r2SCAN+rVV10 run on isolated slab with 7 metal-atom layers built from bulk non-polar Pbcn HfO2 in the (101) orientation, clean slab, indexed to a 4.9 × 5.7 × 5.2 Å bulk cell (remark: not checked against measurements) finished: surface stress along the cell's 5.71 Å edge (positive if tensile) = 2.20 N/m, surface stress perpendicular to the cell's 5.71 Å edge (positive if tensile) = 5.45 N/m, magnitude of the shear surface stress along the cell's 5.71 Å edge = 0.48 N/m